Within DFT-PBEsol, a 5-atom Fe cluster on a free monolayer of MoS2, with one top S in 16 missing (lowest form found, unreacted with the surface) (remark: the same calculation in r2SCAN+rVV10 missed its lab check; each separated part has a vacancy of its own) is found to have a cluster binding energy per atom vs. separated adatoms on the surface (positive = bound) of -0.02 eV.
Pd2 adsorbed on single-layer 1T-SnS₂ (lowest-lying isomer found, unreacted with the support) was studied in HSE06+D3(BJ)//r2SCAN+rVV10 (remark: the same calculation in r2SCAN+rVV10 missed its lab check; rests on an intact structure that is metastable against reacting with the surface; the flat form isn't level), where its cluster binding energy per atom vs. separated adatoms on the surface (positive = bound) equals -0.37 eV, its adatom detachment energy (one atom, final state an isolated adatom) equals -0.74 eV and its average energy per atom needed to remove all atoms of the cluster from the surface to vacuum as free atoms equals 2.74 eV.
the Ni_3 cluster on W(110) with a 1/2 ML (2×1) O overlayer in threefold hollows (lowest-lying isomer found, unreacted with the support) was studied in r2SCAN+rVV10 (remark: this method missed its lab check; a much lower form may have been missed; the heaped form may be barely stable, or a saddle), where its cluster binding energy per atom vs. separated adatoms on the surface (positive = bound) equals 0.21 eV, its adatom detachment energy (one atom, final state an isolated adatom) equals 0.38 eV, its ΔE per atom relative to bulk metal equals 0.75 eV and its average energy per atom needed to remove all atoms of the cluster from the surface to vacuum as free atoms equals 4.10 eV.
Within DFT-PBEsol, a 3-atom Mo cluster on clean h-La₂O₃(0001) (lowest-lying isomer found, unreacted with the support) (remark: the same calculation in r2SCAN+rVV10 missed its lab check) is found to have a cluster binding energy per atom vs. separated adatoms on the surface (positive = bound) of 2.89 eV, an adatom detachment energy (one atom, final state an isolated adatom) of 3.74 eV, a ΔE per atom relative to bulk metal of 3.08 eV and an average energy per atom needed to remove all atoms of the cluster from the surface to vacuum as free atoms of 4.04 eV.
Within HSE06+D3(BJ)//r2SCAN+rVV10, Ir_2/Si(100)-p(2×2), clean, asymmetric dimers (energetically lowest form found, including reactive binding to the surface) (remark: the same calculation in r2SCAN+rVV10 missed its lab check; may include a change of the surface itself; an atom lies within the surface; it reacts with the surface, and a lower structure may well be missing) is found to have a cluster binding energy per atom vs. separated adatoms on the surface (positive = bound) of 0.13 eV.
an adsorbed Mg 3-mer on clean rutile-type TiO₂(110) (lowest-lying isomer found, unreacted with the support) was studied in r2SCAN+rVV10 (remark: this method missed its lab check; depends on the slab's thickness), where its cluster binding energy per atom vs. separated adatoms on the surface (positive = bound) equals -0.03 eV, its adatom detachment energy (one atom, final state an isolated adatom) equals -0.23 eV, its ΔE per atom relative to bulk metal equals -0.63 eV and its average energy per atom needed to remove all atoms of the cluster from the surface to vacuum as free atoms equals 2.44 eV.
Within DFT-PBEsol, the Ru_4 cluster on α-cristobalite SiO₂(101) (2.4 OSiMe3/nm², 2.4 OH/nm²) (lowest-lying isomer found, unreacted with the support) (remark: the same calculation in r2SCAN+rVV10 missed its lab check; may include a change of the surface itself; an atom lies within the surface; rests on an intact structure that is metastable against reacting with the surface; the flat form isn't level) is found to have a cluster binding energy per atom vs. separated adatoms on the surface (positive = bound) of 2.33 eV, an adatom detachment energy (one atom, final state an isolated adatom) of 3.95 eV and a fragmentation energy into adsorbed clusters of 2 and 2 atoms of 5.35 eV.
Within RPBE, Pt_2/RuO₂(110) (clean surface) (lowest-lying isomer found, unreacted with the support) (remark: the same calculation in r2SCAN+rVV10 missed its lab check; the slab's magnetism may be an artefact) is found to have a cluster binding energy per atom vs. separated adatoms on the surface (positive = bound) of 0.62 eV, an adatom detachment energy (one atom, final state an isolated adatom) of 1.23 eV, a ΔE per atom relative to bulk metal of 1.60 eV and an average energy per atom needed to remove all atoms of the cluster from the surface to vacuum as free atoms of 3.22 eV.
Within HSE06+D3(BJ)//r2SCAN+rVV10, Mg_6/m-HfO₂(-111) with 2.3 terminal OH/nm² and 2.3 bridging OH/nm² (lowest-lying isomer found, unreacted with the support) (remark: the same calculation in r2SCAN+rVV10 missed its lab check) is found to have a cluster binding energy per atom vs. separated adatoms on the surface (positive = bound) of 0.42 eV, an average energy per atom needed to remove all atoms of the cluster from the surface to vacuum as free atoms of 1.17 eV and a fragmentation energy into adsorbed clusters of 4 and 2 atoms of 0.18 eV.
Within rev-vdW-DF2, Ti_4 on single-layer MoSe₂ (lowest-lying isomer found, unreacted with the support) (remark: the same calculation in r2SCAN+rVV10 missed its lab check; rests on an intact structure that is metastable against reacting with the surface) is found to have a cluster binding energy per atom vs. separated adatoms on the surface (positive = bound) of 1.34 eV, an adatom detachment energy (one atom, final state an isolated adatom) of 1.24 eV, a ΔE per atom relative to bulk metal of 1.86 eV, an average energy per atom needed to remove all atoms of the cluster from the surface to vacuum as free atoms of 3.52 eV and a fragmentation energy into adsorbed clusters of 2 and 2 atoms of 2.91 eV.
Within HSE06+D3(BJ)//r2SCAN+rVV10, a 4-atom Zn cluster on β-Si3N4(10-10) with 4.5 NH2 and 4.5 NH per nm² (lowest form found, unreacted with the surface) (remark: the same calculation in r2SCAN+rVV10 missed its lab check; may include a change of the surface itself) is found to have a cluster binding energy per atom vs. separated adatoms on the surface (positive = bound) of 0.17 eV, an average energy per atom needed to remove all atoms of the cluster from the surface to vacuum as free atoms of 0.57 eV and a fragmentation energy into adsorbed clusters of 2 and 2 atoms of 0.45 eV.
a supported Nb_3 cluster on bare TiN(111), Ti-terminated (lowest-lying isomer found, unreacted with the support) was studied in RPBE (remark: the same calculation in r2SCAN+rVV10 missed its lab check; the program warned about an electronic state; the slab's magnetism may be an artefact), where its cluster binding energy per atom vs. separated adatoms on the surface (positive = bound) equals 0.63 eV, its adatom detachment energy (one atom, final state an isolated adatom) equals 0.74 eV, its ΔE per atom relative to bulk metal equals 0.75 eV and its average energy per atom needed to remove all atoms of the cluster from the surface to vacuum as free atoms equals 5.64 eV.
a 6-atom Nb cluster on hydroxylated α-Al2O3(0001), with 15.3 bridging OH per nm² (lowest form found, unreacted with the surface) was studied in HSE06+D3(BJ)//r2SCAN+rVV10 (remark: the same calculation in r2SCAN+rVV10 missed its lab check; may include a change of the surface itself; rests on an intact structure that is metastable against reacting with the surface), where its cluster binding energy per atom vs. separated adatoms on the surface (positive = bound) equals 2.59 eV, its average energy per atom needed to remove all atoms of the cluster from the surface to vacuum as free atoms equals 4.15 eV and its fragmentation energy into adsorbed clusters of 4 and 2 atoms equals 4.82 eV.
Fe_4/AlN(10-10) (clean surface) (lowest-lying isomer found, unreacted with the support) was studied in HSE06+D3(BJ)//r2SCAN+rVV10 (remark: the same calculation in r2SCAN+rVV10 missed its lab check; the flat form isn't level), where its cluster binding energy per atom vs. separated adatoms on the surface (positive = bound) equals 0.28 eV, its average energy per atom needed to remove all atoms of the cluster from the surface to vacuum as free atoms equals 2.74 eV and its fragmentation energy into adsorbed clusters of 2 and 2 atoms equals 1.31 eV.
Within r2SCAN+rVV10, Mg_4/GaN(10-10) (clean surface) (lowest-lying isomer found, unreacted with the support) (remark: this method missed its lab check; the intact adatom is only metastable) is found to have a cluster binding energy per atom vs. separated adatoms on the surface (positive = bound) of 0.06 eV and an adatom detachment energy (one atom, final state an isolated adatom) of 0.01 eV.
Within DFT-PBEsol, Sb_5/InP(110) (clean surface) (lowest-lying isomer found, unreacted with the support) (remark: the same calculation in r2SCAN+rVV10 missed its lab check) is found to have a cluster binding energy per atom vs. separated adatoms on the surface (positive = bound) of 0.77 eV, an adatom detachment energy (one atom, final state an isolated adatom) of 0.56 eV, an average energy per atom needed to remove all atoms of the cluster from the surface to vacuum as free atoms of 3.02 eV and a fragmentation energy into adsorbed clusters of 3 and 2 atoms of 1.35 eV.